Calculated properties

## CaZr5C3 (space group P2/c, no. 13)
DFT-r2SCAN results
remark: the magnetic order is undecided
largest atomic moment: 0.06 μB
magnetisation: 0.01 T
size of the spin polarisation at Fermi level: 4 %
lead of parallel spins over the best other order: 4 meV per magnetic atom

## BaSrTiF6 (space group Pc, no. 7)
r2SCAN+U results
largest atomic moment: 1.30 μB
magnetisation: 0.00 T
lead of parallel spins over the best other order: -2 meV per magnetic atom

## NiSc3O6 (space group R-3)
r2SCAN+U results
remark: the magnetic order is undecided
largest atomic moment: 1.70 μB
magnetisation: 0.10 T
lead of parallel spins over the best other order: 0.0 meV per magnetic atom

## CoAl2 (space group P-3m1, no. 164)
DFT-r2SCAN results
largest atomic moment: 0.57 μB
magnetisation: 0.00 T
size of the spin polarisation at Fermi level: 0.00 %
lead of parallel spins over the best other order: -11 meV per magnetic atom

## Zr8CrCo15 (space group R-3m, no. 166)
DFT-r2SCAN results
largest atomic moment: 2.06 μB
magnetisation: 0.59 T
size of the spin polarisation at Fermi level: 14 %
lead of parallel spins over the best other order: 18 meV per magnetic atom

## ZrW (space group R-3m, no. 166)
DFT-r2SCAN results
remark: the magnetic order is undecided
largest atomic moment: 0.34 μB
magnetisation: 0.03 T
size of the spin polarisation at Fermi level: 4 %
lead of parallel spins over the best other order: 0.0 meV per magnetic atom

## ZrV2S5 (space group P4/mmm, no. 123)
r2SCAN+rVV10 results
largest atomic moment: 1.52 μB
magnetisation: 0.00 T
size of the spin polarisation at Fermi level: 0.00 %
lead of parallel spins over the best other order: -118 meV per magnetic atom

## CoWO3(SeO4) (space group Cmc21, no. 36)
r2SCAN+U+rVV10 results
largest atomic moment: 2.59 μB
magnetisation: 0.00 T
lead of parallel spins over the best other order: -8 meV per magnetic atom